{"compound": "aqueous cleavage of the Si-As bond of SiH2(OH)-AsH2 (a cluster model of arsenic-doped silicon) by F⁻", "system": "3 additional explicit H₂O, etchant at 1 mol L⁻¹, associative reaction path", "method": "LC-ωPBE-D3(BJ)/SMD//B3LYP-D4", "remark": "this method missed its lab check", "G(product complex) − G(separated reactants) at 25 °C [kJ mol⁻¹]": -31.6}
{"compound": "reaction cyclo[C(CH2CH3)(Si)CHCHCHCH]* → (EtCp)* + Si* on Ni/Si-terminated NiSi(111)", "method": "harmonic transition-state theory on optB88-vdW//rev-vdW-DF2", "remark": "the same calculation in rev-vdW-DF2 missed its lab check on barriers", "log10 kf(200 °C) in s⁻¹": 10.2, "log10 kf(300 °C) in s⁻¹": 10.8, "log10 kf(400 °C) in s⁻¹": 11.3, "log10 of the reverse rate constant in s⁻¹ at 300 °C, per site at unit coverages": 4.3}
{"compound": "the aqueous conversion of [Ga(C2H8N2)(OH)(H2O)3]²⁺ (octahedral, singlet, ligand bound by 2 amine N) to [Ga(C2H9N2)(OH)2(H2O)2]²⁺ (trigonal bipyramidal, singlet, ligand bound by 1 amine N, protonated at amine N)", "system": "balanced by liquid water; ligand, in any protonation state: ethylenediamine", "method": "LC-ωPBE-D3(BJ)/SMD//B3LYP-D4 with no outer waters", "remark": "not checked against measurements", "standard Gibbs energy difference (products − reactants) at 25 °C [kJ mol⁻¹]": 10.6}
{"compound": "copper", "space_group": "Fm-3m, #225", "system": "Ta-N pair (Ta on Cu's site and interstitial N), 108-site supercell, pair separation 4.11 Å, 1 common host neighbor, N coordinated by 6 Cu", "method": "PBEsol on rescaled r2SCAN geometries", "remark": "not checked against measurements; may not be converged with the k-mesh", "binding energy Eb (positive values indicate an attractive interaction) [eV]": 0.024}
{"compound": "Si(100)-(2×1), with one OH and one H on each dimer, and every OH on the same side of the row", "system": "band of the scissor of CH2 bonded to C and N (mixed with the antisymmetric deformation of CH3 bonded to C; antisymmetric deformation of CH3 bonded to N; 2 modes per cell) at the reacting site after the step O-H* + Hf(NEtMe)4 → O-Hf(NEtMe)3* + HNEtMe, 1.2 nm² cell", "method": "PBEsol", "remark": "not checked against measurements; the product may have lower forms", "out-of-plane IR intensity per cell [km/mol]": 0.3}
{"compound": "zincblende Ge0.5Si0.5", "space_group": "F-43m, #216", "system": "Si-site Zr", "method": "HSE06", "nearest-neighbour distance dNN of Zr (neighbour: Ge), charge 0 [Å]": 2.54, "off-center distance of the Zr dopant, charge state 0 [Å]": 1.06}
{"compound": "gaseous PI3", "system": "name: phosphorus triiodide", "method": "ωB97X-D3(BJ)", "P–I distance (center to ligand) [Å]": 2.414, "I-P-I bond angle [°]": 101}
{"compound": "amorphous In-Zn-O with In:Zn = 1:3", "system": "O atom (neighbours Zn at 1.95 Å (which has 4 O), Zn at 1.98 Å (4 O), In at 2.19 Å (6 O), Zn at 2.30 Å (4 O); 2.65 Å from the defect) at interstitial H (charge -1; as H on metal; nearest metals Zn at 1.6 Å, Zn at 1.8 Å, Zn at 1.8 Å, Zn at 2.5 Å and Zn at 3.3 Å)", "method": "LAK on r2SCAN geometries", "remark": "such values missed their lab check; a learned potential made the glass; usually not the lowest form at this charge", "oxygen-17 quadrupolar coupling C_Q [MHz]": 3.92, "η (EFG)": 0.82}